First-principles data

We ran GW (G₀W₀@r2SCAN) on MgCu2SiSe3S (space group Cm, #8) and found that its theoretical band gap is 2.37 eV.